Hf2Ti2C3 (space group C2/m) by SOGGA -> average DOS within approximately ±0.2 eV of the Fermi level 0.372 states/eV per atom
V2Nb2C3 (space group C2/m, monoclinic) by DFT (PBEsol) -> average DOS within approximately ±0.2 eV of the Fermi level 0.461 states/eV per atom
RuCuAl4 (space group P4/mmm, tetragonal) by r2SCAN meta-GGA -> average DOS within approximately ±0.2 eV of the Fermi level 0.438 states/eV per atom
YFeGa (space group P4/nmm, tetragonal), (110) biaxial strain, ε = +1% by r2SCAN meta-GGA -> average DOS within approximately ±0.2 eV of the Fermi level 0.575 states/eV per atom, strain-induced change in total energy 1.916 meV per atom, average in-plane normal stress (+ tensile, − compressive) 1.768 GPa